[ωB97M-V//ωB97X-D3(BJ)] the gas-phase dissociation LaFCl2⁻ → LaFCl + Cl⁻ (remark: not checked against measurements): ΔE_diss(0 K) = 2.92 eV
[ωB97M-V//ωB97X-D3(BJ)] the gas-phase dissociation MgCp(NCO)⁺ → Mg(NCO)⁺ + Cp (remark: not checked against measurements): ΔE_diss(0 K) = 2.46 eV
[ωB97M-V//ωB97X-D3(BJ)] the gas-phase dissociation ZnMe(NEtMe)⁻ → Zn(NEtMe)⁻ + CH3 (remark: not checked against measurements; the ion is at best metastable): ΔE_diss(0 K) = 1.53 eV
[ωB97M-V//ωB97X-D3(BJ)] the gas-phase dissociation YOCl⁻ → YO + Cl⁻ (remark: not checked against measurements): ΔE_diss(0 K) = 2.48 eV
[ωB97M-V//ωB97X-D3(BJ)] reaction SnFCl3⁺(g) → SnFCl2⁺(g) + Cl(g) (remark: not checked against measurements): ΔE_diss(0 K) = 1.03 eV
[ωB97M-V//ωB97X-D3(BJ)] gas-phase dissociation SnCl3(NSi2H6)⁺ → SnCl3 + NSi2H6⁺ (rearranged) (remark: not checked against measurements; the ion is at best metastable): ΔE_diss(0 K) = -0.30 eV
[ωB97M-V//ωB97X-D3(BJ)] gas-phase dissociation ZrCl(OMe)3⁺ → ZrCl(OMe)2⁺ + OCH3 (remark: not checked against measurements): ΔE_diss(0 K) = 1.87 eV
[ωB97M-V//ωB97X-D3(BJ)] gas-phase dissociation Hthd⁺ → (CH3)3CC(OH)CHCO + tBu⁺, parent molecule: 2,2,6,6-tetramethyl-3,5-heptanedione (enol) (remark: not checked against measurements): ΔE_diss(0 K) = 1.88 eV
[ωB97M-V//ωB97X-D3(BJ)] gas-phase dissociation Al(NEt2)3⁻ → Al(NEt2)2⁻ + NEt2 (remark: not checked against measurements; the ion is at best metastable): ΔE_diss(0 K) = 2.45 eV
[ωB97M-V//ωB97X-D3(BJ)] gas-phase dissociation Mo(O)Me⁻ → MoO + CH3⁻ (remark: not checked against measurements; a ground state's spin is unsure): ΔE_diss(0 K) = 3.91 eV
[ωB97M-V//ωB97X-D3(BJ)] the gas-phase dissociation CoCp(CO)(NH3)⁺ → CoCp(NH3) + CO⁺ (remark: not checked against measurements; the double hybrid and the other functionals disagree): ΔE_diss(0 K) = 9.42 eV
[ωB97M-V//ωB97X-D3(BJ)] reaction RhOI⁺(g) → RhO⁺(g) + I(g) (remark: not checked against measurements; a ground state's spin is unsure): ΔE_diss(0 K) = 1.57 eV
[ωB97M-V//ωB97X-D3(BJ)] gas-phase dissociation TiCl(OMe)2⁻ → Ti(OMe)2⁻ + Cl (remark: not checked against measurements; a ground state's spin is unsure): ΔE_diss(0 K) = 4.94 eV
[ωB97M-V//ωB97X-D3(BJ)] gas-phase dissociation GeCpCl3⁺ → GeCpCl2 + Cl⁺ (remark: not checked against measurements): ΔE_diss(0 K) = 8.40 eV
[ωB97M-V//ωB97X-D3(BJ)] gas-phase dissociation EtNH2⁺ → C2H5 + NH2⁺, parent molecule: ethylamine (remark: not checked against measurements): ΔE_diss(0 K) = 5.98 eV
[ωB97M-V//ωB97X-D3(BJ)] gas-phase dissociation Si(OMe)3(OPh)⁺ → Si(OMe)3 + OPh⁺ (remark: not checked against measurements): ΔE_diss(0 K) = 5.33 eV
[ωB97M-V//ωB97X-D3(BJ)] reaction BH2I⁺(g) → BH2⁺(g) + I(g) (remark: not checked against measurements): ΔE_diss(0 K) = 2.07 eV
[ωB97M-V//ωB97X-D3(BJ)] the gas-phase dissociation SiPhF2⁻ → SiF2⁻ + Ph (remark: not checked against measurements): ΔE_diss(0 K) = 3.81 eV
[ωB97M-V//ωB97X-D3(BJ)] the gas-phase dissociation AlMe2(SiCl3)⁻ → AlMe(SiCl3) + CH3⁻ (remark: not checked against measurements): ΔE_diss(0 K) = 4.52 eV
[ωB97M-V//ωB97X-D3(BJ)] gas-phase reaction TaH5⁻ → TaH4 + H⁻ (remark: not checked against measurements): ΔE_diss(0 K) = 3.26 eV
[ωB97M-V//ωB97X-D3(BJ)] gas-phase dissociation Ru(acac)(cod)⁺ → Ru(acac) + cod⁺, acac: acetylacetonato, cod: 1,5-cyclooctadiene (remark: not checked against measurements; a ground state's spin is unsure): ΔE_diss(0 K) = 5.74 eV
[ωB97M-V//ωB97X-D3(BJ)] dissociation of SbHF2⁻ into SbHF⁻ and F in the gas phase (remark: not checked against measurements): ΔE_diss(0 K) = 4.33 eV
[ωB97M-V//ωB97X-D3(BJ)] gas-phase dissociation TiCpH3⁻ → TiH3 + Cp⁻ (remark: not checked against measurements; unsure, as CCSD(T) disagrees): ΔE_diss(0 K) = 3.27 eV
[ωB97M-V//ωB97X-D3(BJ)] gas-phase reaction MoCl5(NH2)⁻ → MoCl4(NH2) + Cl⁻ (remark: not checked against measurements; far from the other functionals): ΔE_diss(0 K) = 1.94 eV
[ωB97M-V//ωB97X-D3(BJ)] unimolecular dissociation pathway CF3CN⁻ → CN⁻ + CF3 in vacuum, parent molecule: trifluoroacetonitrile (remark: not checked against measurements): ΔE_diss(0 K) = 1.02 eV
[ωB97M-V//ωB97X-D3(BJ)] bond cleavage in isolated NbO(NH2)3⁻ giving NbO(NH2)2⁻ + NH2 (remark: not checked against measurements): ΔE_diss(0 K) = 3.49 eV
[ωB97M-V//ωB97X-D3(BJ)] the gas-phase dissociation NH2Cl⁻ (in loosely held pieces) → NHCl⁻ + H (remark: not checked against measurements): ΔE_diss(0 K) = 4.08 eV
[ωB97M-V//ωB97X-D3(BJ)] gas-phase reaction InF2⁻ → InF + F⁻ (remark: not checked against measurements): ΔE_diss(0 K) = 2.38 eV
[ωB97M-V//ωB97X-D3(BJ)] gas-phase dissociation HfMe⁻ → Hf + CH3⁻ (remark: not checked against measurements; an atom's spin-orbit lowering may be too small; more diffuse functions might bind the anion more; the ion is at best metastable): ΔE_diss(0 K) = 2.90 eV
[ωB97M-V//ωB97X-D3(BJ)] the gas-phase dissociation Mo(CO)5(PMe3)⁺ → Mo(CO)4(PMe3)⁺ + CO (remark: not checked against measurements; far from the other functionals): ΔE_diss(0 K) = 1.47 eV
[ωB97M-V//ωB97X-D3(BJ)] the gas-phase dissociation InH2(OH)⁻ → InH(OH) + H⁻ (remark: not checked against measurements): ΔE_diss(0 K) = 2.77 eV
[ωB97M-V//ωB97X-D3(BJ)] gas-phase dissociation Et2S⁺ → CH3CH2SCH2 + CH3⁺, parent molecule: diethyl sulfide (remark: not checked against measurements): ΔE_diss(0 K) = 4.88 eV